Formula  Space group  Case  Functional  Remark  Result
bare CoSi2(111), ending in a Si-Co-Si trilayer  -  N atom (bonded to 2 C and Hf) of intact adsorbed Hf(NEtMe)4, coverage 0.91 per nm²  PBEsol ΔSCF on r²SCAN+rVV10 geometries  not checked against measurements; the hole is probably overscreened in this small cell  core-level N 1s binding-energy shift (relative to N bonded to 2 C and Hf in gaseous Hf(NEtMe)4, after adding the adsorbate-free surface's work function) 0.54 eV
diamond cubic silicon  #227  point defect H(Si), q = +1, H displaced from the lattice site on relaxation, similar to a vacancy–interstitial complex, without phonon–carrier scattering  r²SCAN + T-matrix and Boltzmann transport  this method missed its lab check on dopants that give free carriers; rough, as an atom is too loosely held to be harmonic  lattice heat conductivity for 1 × 10¹⁷ defects per cubic centimetre at 300 K 162 W m⁻¹ K⁻¹; κ_L at 300 K with 1 × 10¹⁸ defects/cm³ 150 W m⁻¹ K⁻¹; 300 K lattice thermal conductivity at a defect density of 1E19 cm-3 109 W m⁻¹ K⁻¹; lattice thermal conductivity (LTC) with 1 × 10^20 defects/cm^3 at T = 300 K 47.2 W m⁻¹ K⁻¹
AlH2(CH3) adsorbed on Al-terminated Al3Ti(110)  -  -  rev-vdW-DF2  this method missed its lab check  E_ad (negative = bound) -1.96 eV; reaction energy of formation from solid aluminum, gaseous CH₄ and gaseous H₂ -0.38 eV
2H-molybdenum ditelluride  #194  point defect Si(Mo)  r²SCAN+rVV10  this charge state isn't settled  QTAIM charge of the Si atom with the defect in the +1 charge state 0.41 e